Simulation summary

- Hf1 O4 Zr1 (Pc), complex formed by a substitutional Sc impurity at the Hf site and a substitutional Sc impurity at the Hf site (Sc_Hf–Sc_Hf), polar orthorhombic phase, Hf and Zr in alternate (001) planes, charge -1, spin 1/2, about C1 symmetry, nucleus: Sc with 7 O at 2.06 to 2.30 Å, part of the defect, 2.25 Å from the atom with the most spin: r2SCAN on HSE06 geometries (remark: transition-metal guests' couplings missed their lab check; this charge is never the stable one) scandium-45 isotropic hyperfine constant -13.1 MHz, axial ⁴⁵Sc HFC parameter b (A∥ = A_iso + 2b) 0.51 MHz
- 4H-SiC, complex formed by a substitutional Al impurity at the Si site and a substitutional Sc impurity at the Si site (Al_Si–Sc_Si), 4H polytype, charge -1, spin 1/2, on the hexagonal site of Si and the quasi-cubic site of Si, about Cs symmetry, nucleus: Sc with 4 C at 2.09 to 2.17 Å, part of the defect, 2.14 Å from the atom with the most spin: r2SCAN on HSE06 geometries (remark: transition-metal guests' couplings missed their lab check) scandium-45 isotropic hyperfine constant 88.3 MHz, axial ⁴⁵Sc HFC parameter b (A∥ = A_iso + 2b) 32.3 MHz